Computed values

PBEsol predicts that MoSi2 in P4/mmm (on the lattice of FeSi2) has a minimum optical phonon frequency ω_min at the Γ point (imaginary modes negative) of 229.6 cm^-1.
HSE06 predicts that Heusler HfRu2Sn in Fm-3m (remark: doubtful) has a calculated direct gap Eg,dir of 0.427 eV.
r²SCAN gives RbRhTe2 in R-3m an E_form of -0.72 eV/atom.
PBEsol gives Ag2GeO3 in Cc, no. 9 a volume of 14.8 Å3/atom.